DFT results

the gas-phase reaction V(NHtBu)4 → V(NHtBu)3 + NHtBu was studied in a collision-limit estimate on ωB97M(2)//PBE0-D3(BJ) (remark: not checked against measurements), where its log10 of the upper limit to the high-pressure-limit rate constant (s⁻¹) at 200 °C equals -15.0, its log10 of the upper limit to the high-pressure-limit rate constant (s⁻¹) at 300 °C equals -8.7 and its log10 of the upper limit to the high-pressure-limit rate constant (s⁻¹) at 400 °C equals -4.2. the gas-phase reaction ScCl2 → ScCl + Cl was studied in a collision-limit estimate on PBE0-D3(BJ) (remark: not checked against measurements; a ground state's spin is unsure), where its log10 of the upper limit to the high-pressure-limit rate constant (s⁻¹) at 200 °C equals -39.6, its log10 of the upper limit to the high-pressure-limit rate constant (s⁻¹) at 300 °C equals -30.1 and its log10 of the upper limit to the high-pressure-limit rate constant (s⁻¹) at 400 °C equals -23.3. the gas-phase reaction Si(OMe)3(hfac) → Si(OMe)3 + hfac (hfac: hexafluoroacetylacetonato) was studied in a collision-limit estimate on PBE0-D3(BJ) (remark: not checked against measurements), where its log10 of the upper limit to the high-pressure-limit rate constant (s⁻¹) at 200 °C equals -27.7, its log10 of the upper limit to the high-pressure-limit rate constant (s⁻¹) at 300 °C equals -19.1 and its log10 of the upper limit to the high-pressure-limit rate constant (s⁻¹) at 400 °C equals -13.1. the gas-phase reaction WMe5 → WMe4 + Me was studied in a collision-limit estimate on CCSD(T)//PBE0-D3(BJ) (remark: not checked against measurements), where its log10 of the upper limit to the high-pressure-limit rate constant (s⁻¹) at 200 °C equals -1.5, its log10 of the upper limit to the high-pressure-limit rate constant (s⁻¹) at 300 °C equals 1.9 and its log10 of the upper limit to the high-pressure-limit rate constant (s⁻¹) at 400 °C equals 4.3. the gas-phase reaction Fe(nacnac)2 → Fe(nacnac) + nacnac (nacnac: N,N'-dimethyl-2,4-pentanediiminato) was studied in a collision-limit estimate on PBE0-D3(BJ) (remark: not checked against measurements; a ground state's spin is unsure), where its log10 of the upper limit to the high-pressure-limit rate constant (s⁻¹) at 200 °C equals -28.0, its log10 of the upper limit to the high-pressure-limit rate constant (s⁻¹) at 300 °C equals -19.4 and its log10 of the upper limit to the high-pressure-limit rate constant (s⁻¹) at 400 °C equals -13.4. the gas-phase reaction MgCpBr → MgCp + Br was studied in a collision-limit estimate on ωB97M(2)//PBE0-D3(BJ) (remark: not checked against measurements), where its log10 of the upper limit to the high-pressure-limit rate constant (s⁻¹) at 200 °C equals -28.4, its log10 of the upper limit to the high-pressure-limit rate constant (s⁻¹) at 300 °C equals -20.5 and its log10 of the upper limit to the high-pressure-limit rate constant (s⁻¹) at 400 °C equals -15.0. Within a collision-limit estimate on PBE0-D3(BJ), the gas-phase reaction SnMe3(OtBu) → SnMe3 + OtBu (remark: not checked against measurements) is found to have a log10 of the upper limit to the high-pressure-limit rate constant (s⁻¹) at 200 °C of -17.2, a log10 of the upper limit to the high-pressure-limit rate constant (s⁻¹) at 300 °C of -10.8 and a log10 of the upper limit to the high-pressure-limit rate constant (s⁻¹) at 400 °C of -6.3. the gas-phase reaction Ti(NMe2)2 → Ti(NMe2) + NMe2 was studied in a collision-limit estimate on ωB97M-V//PBE0-D3(BJ) (remark: not checked against measurements; unsure, as CCSD(T) disagrees), where its log10 of the upper limit to the high-pressure-limit rate constant (s⁻¹) at 200 °C equals -17.9, its log10 of the upper limit to the high-pressure-limit rate constant (s⁻¹) at 300 °C equals -11.4 and its log10 of the upper limit to the high-pressure-limit rate constant (s⁻¹) at 400 °C equals -6.8.